First-principles data

Compound & Symmetry & System & Theory & Remark & Result \\
\hline
individual lead atom on a bare (0001)-oriented alpha-Al2O3 substrate & - & - & rev-vdW-DF2 & the same calculation in r2SCAN+rVV10 missed its lab check on barriers & adatom migration barrier for hopping in the most favorable direction 0.271 eV \\
CH3CHCH2NCH3* on Al/Cu-terminated θ-CuAl2(101) & - & - & rev-vdW-DF2 & this method missed its lab check; the surface itself rearranges & formation energy referenced to gas-phase CH4, NH3 and H2 2.73 eV \\
elementary step CH3CH2I* → C2H5* + I* on O-covered Ru(0001) with 9.8 preadsorbed O atoms per nm² & - & 1.02 nm² surface supercell & harmonic transition-state theory on RPBE//rev-vdW-DF2 & a structure isn't fully relaxed & log10 of the forward rate constant in s⁻¹ at 200 °C 6.5; log10 of the forward rate constant in s⁻¹ at 300 °C 7.8; log10 of the forward rate constant in s⁻¹ at 400 °C 8.7 \\
adsorbed H2O on Mo(110) with preadsorbed N(CH3)2 at 4.5 per nm² & - & 1.12 nm² surface supercell & optB88-vdW//rev-vdW-DF2 & the same calculation in rev-vdW-DF2 missed its lab check on clean surfaces & adsorbate binding energy (negative = attractive) -0.30 eV \\
InGaZnO4 & P2/m & aluminum substituting for zinc adjacent to the oxygen self-interstitial (Al(Zn)–O(i)), ordered cations, spin moment of 0 μB in the +1 charge state and 1 μB in the 0 charge state, with the +1 state in a metastable geometry & HSE06 hybrid DFT & a lower electronic state was found; one charge is never the lowest (negative U); one vibration describes it poorly; such values missed their lab check & Huang–Rhys factor in charge state +1, starting from the geometry of charge state 0 67; ħω_eff, charge state q = +1, along the +1/0 configuration coordinate 37 meV; ħω_eff, charge state q = 0, along the +1/0 configuration coordinate 35 meV \\
reactant-side complex (gas-phase ligand exchange, SiHCl2CH3 + Al(CH3)3 → SiHCl(CH3)2 + Al(CH3)2Cl) & - & singlet state & ωB97X-D3(BJ) & - & aluminum–chlorine distance for the bond that the reaction forms 2.63 angstrom; bond order (Mayer) of the Al–Cl bond formed on going from reactants to products 0.25 \\
TiN/Al0.67Sc0.33N/TiN stack in short circuit ((0001)-oriented wurtzite film, Ti-terminated (111) electrodes) & - & 8 cation planes thick, ordered alloy with zigzag chains of the rarer cation, rock-salt TiN strained to fit the film, single domain, with 1/3 F added for each outermost cation at its top interface & LDA on r2SCAN+rVV10 geometries & not checked against measurements; the electrode is strained by up to 5.6%; an interface reacted; a band edge is near the Fermi level in r2SCAN+rVV10, so carriers may spill into the film; such voltages were far off in lab checks, mostly with the wrong sign & top-minus-bottom electron barrier asymmetry at D = 0, expressed as a voltage -0.40 V \\
amorphous phase of In-Ga-Zn-O with 1:1:2 cation stoichiometry & - & O atom (bonded to 2 In and 2 Zn; 2.97 Å from the defect) at an O vacancy holding one H (charge -1; as H on metal; the missing O was bonded to 1 In, 1 Ga and 2 Zn; nearest metals In at 1.7 Å, Zn at 2.1 Å, Zn at 2.2 Å, Ga at 2.6 Å and Ga at 3.5 Å) & HSE06 on r2SCAN geometries & such values missed their lab check; a learned potential made the glass; metals trap two of the electrons, and in HSE06 such forms are almost never as stable as charge +1 & electric quadrupole coupling constant C_Q of the O-17 nucleus 2.00 MHz \\
otherwise H-terminated Si(001)-(2×1) & - & reaction PCl3(g) → PCl2* + Cl* (dissociative adsorption) at neighbouring atoms of two dimers in one row (bare Si and bare Si), surface cell area 2.36 nm² & HSE06-D3(BJ)//r2SCAN+rVV10 & not checked against measurements & adsorption energy before reaction (negative if bound) -1.27 eV; energy of reaction, from isolated reactants to product -3.53 eV \\
elementary step Ni(CH2CHCH2)(CH2CHCH)* + * → Ni(CH2CHCH2)* + CH2CHCH* on Al-terminated NiAl(100) & - & - & r2SCAN+rVV10//rev-vdW-DF2 & this method puts whole depositions too far uphill & energy change of the surface reaction, each species adsorbed on its own -0.30 eV \\
acid hydrolysis of the Si–Br bond in Si(SiH3)3–Br (a cluster model of halogen-etched silicon) by H3O⁺ in aqueous solution & - & 1 extra explicit H2O, 1 M etchant, associative mechanism & DLPNO-CCSD(T)/CBS//B3LYP-D4 plus ωB97M-V/SMD solvation & this method missed its lab check; rough, as its top isn't a saddle; with so few waters the barrier may be far off & effective activation Gibbs energy at 25 °C (maximum rise above the lowest preceding minimum, reactants included) 124.4 kJ mol⁻¹; log10 of the pseudo-first-order Eyring rate constant per bond in s⁻¹ at 25 °C and 1 mol/L etchant -9.0 \\
gas-phase reaction between Ti(CH3)Cl3 and SiF2 yielding the insertion product Ti(SiF2CH3)Cl3 & - & - & PBE0-D3(BJ)//ωB97X-D3(BJ) & the same calculation in ωB97M-V missed its lab check on activation energies & enthalpy barrier at 298 K with respect to the free reactants on the singlet potential energy surface 3.9 kJ mol⁻¹ \\
Cu & Fm-3m & ordered alloy with Pd on 1 of 16 Cu sites, neutral Cu15Pd cell of symmetry Im-3m & r2SCAN meta-GGA & - & average lattice parameter a referred to the host unit cell 3.599 angstrom \\
C & Fd-3m & calcium on a lattice site (CaC), q = -1, 1 unpaired spin & r2SCAN + T-matrix & not checked against measurements; leaves out scattering by the defect's spin or reorientation & lowest phonon scattering resonance frequency (sharp or broad) from phase-shift analysis 3.9 THz \\
tin-doped GaAs (F-43m) with a dopant concentration of 6.9×10²⁰ atoms/cm³ (3.12% of the arsenic replaced) & - & neutral dopants on a regular lattice, r2SCAN cell of the dopant-free crystal, SOC off & LAK on r2SCAN geometries & the same calculation in HSE06 missed its lab check; the mass is rough, as the band is strongly mixed & hole optical effective mass 0.422 m₀; unscreened Drude plasma energy 1.50 eV \\
reaction of adsorbed H2O with adsorbed oxygen to form 2 adsorbed OH on Rh(111) carrying 11.9 preadsorbed O atoms per nm² & - & 1.01 nm² surface supercell & harmonic transition-state theory on rev-vdW-DF2 & this method missed its lab check on clean surfaces' barriers; the layer rearranges into a higher form than its reference, and a lower one may exist & log10 of the forward rate constant in s⁻¹ at 200 °C, per site at unit coverages 4.9; log10 of the forward rate constant in s⁻¹ at 300 °C, per site at unit coverages 6.3; log10 of the forward rate constant in s⁻¹ at 400 °C, per site at unit coverages 7.3; log10 of the site-normalized backward rate constant in s⁻¹ at unit coverages, 300 °C 13.1 \\
elementary step CH3OH* → CH3O* + H* on O-covered Ir(111) with 9.7 preadsorbed O atoms per nm² & - & 1.03 nm² surface supercell & harmonic transition-state theory on r2SCAN+rVV10//rev-vdW-DF2 & the same calculation in rev-vdW-DF2 missed its lab check on clean surfaces' barriers; the layer rearranges into a higher form than its reference, and a lower one may exist; the barrier may be too high, as the path starts above the reactants' lowest state; the search may have missed a lower arrangement of the layer & log10 of the forward rate constant in s⁻¹ at 200 °C -1.5; log10 of the forward rate constant in s⁻¹ at 300 °C 0.9; log10 of the forward rate constant in s⁻¹ at 400 °C 2.6; log10 of the site-normalized backward rate constant in s⁻¹ at unit coverages, 300 °C 8.9 \\
bilayer of MoSiGeN4 (N-Si-N-Mo-N-Ge-N from the bottom) in AbBcBbA CbBaBbC stacking & - & bottom-up stacking notation, uppercase anions & r2SCAN+rVV10 & not checked against measurements & VB edge position at Γ relative to E_vac on the upper side -5.813 eV; wavefunction weight on layer 1 from the bottom at the valence band edge E_v 2 %; wavefunction weight on layer 2 from the bottom at the valence band edge E_v 98 %; conduction band minimum at K relative to the top vacuum level -4.842 eV; layer-resolved CBM weight (layer 1, numbered bottom to top) 100 %; layer-resolved CBM weight (layer 2, numbered bottom to top) 0.00 % \\
Mo_W in freestanding 1L WS2 (2H phase, biaxial strain ε = +2%) & - & - & rev-vdW-DF2 & a lower bound, as the guest's own compounds aren't counted; not checked against measurements & formation energy of the neutral defect, W-rich, relative to body-centred cubic Mo -0.21 eV; formation energy of the neutral defect, S-rich, relative to body-centred cubic Mo -2.66 eV \\
TaSi2 & P6_222 & vacancy-mediated migration of osmium, Ta-substitutional, in a pair with V_Ta, rich limits at Δμ_i = 0 or zero vacancy formation energy, whichever is reached first, without other compounds & PBEsol on r2SCAN geometries & the same calculation in r2SCAN missed its lab check; an upper bound; diffusion in real samples may be far faster & activation energy of diffusion with equilibrium vacancies, Ta-rich 8.82 eV; activation energy of diffusion with equilibrium vacancies, Si-rich 7.07 eV \\
gas-phase proton-transfer reaction Ru(OH)Cl(CO)3 + H2O → Ru(OH)2(CO)3 + HCl & - & - & CCSD(T)//ωB97X-D3(BJ) & the same calculation in ωB97M-V missed its lab check on transition metals' reaction enthalpies & reaction enthalpy ΔH_r (298 K) 87.4 kJ mol⁻¹ \\
splitting of surface-bound SiBr3I into surface-bound SiBr2I and one bromine adatom on the molybdenum/silicon-terminated (110) face of tetragonal MoSi2 & - & - & rev-vdW-DF2 & not checked against measurements & energy change of the surface reaction, each species adsorbed on its own -0.70 eV \\
Si-O bond breaking by H3PO4(aq) plus H3O⁺(aq) in SiO2 modeled as a Si(OSiH3)(OH)F-OSiH3 cluster & - & associative mechanism, 3 additional explicit waters, preformed etchant complex at 1 mol/L & ωB97M-V/SMD//B3LYP-D4 & this method missed its lab check & E_elec(PC) rel. to isolated reactants -37.0 kJ mol⁻¹ \\
zinc-blende GaAs & - & gallium-site vacancy adjacent to the hydrogen interstitial (V(Ga)–H(i)), charge -2, C3v symmetry, local vibrational mode: the 2nd highest of 2, a bend or wag of H across its bond to As, 2-fold degenerate & HSE06 at r2SCAN's lattice & - & harmonic frequency calculated in the 64-atom host supercell with one k-point 556 1/cm \\